DFT results

At the HSE06@PBE level, the SnPbS2 (10-10) surface (space group R-3m) (7.1 Å film) shows a calculated band gap of 1.24 eV. In the lab, bulk SnPbS2 (Pnma) shows an optical gap of 1.05 eV.